Computed values

Crystal; Case; Theory; Remark; Log10 of the net rate per site in s⁻¹, ignoring competing reactions (150 °C); Log10 of the net rate per site in s⁻¹, ignoring competing reactions (250 °C); Log10 of the net rate per site in s⁻¹, ignoring competing reactions (350 °C)
bare (110) face of tungsten; "reaction [C8H17S]* + Hf(NMe2)4 → NMe2* + [C8H17S]Hf(NMe2)3 (Hf(NMe2)4 = tetrakis(dimethylamido)hafnium) at a full inhibitor layer of 1-octanethiol (bound by OctSH → C8H17S* + ½ H2; 6.1 per nm²), less one molecule per cell,, 1.48 nm² supercell, gas pressure 10 Pa"; transition-state theory on optB88-vdW//r2SCAN+rVV10; "not checked against measurements; an inhibitor lifts off the surface, over an unknown barrier; from a constrained structure, not a true saddle; the final products' energy is unknown; with estimated vibrations"; -75.2; -62.1; -53.2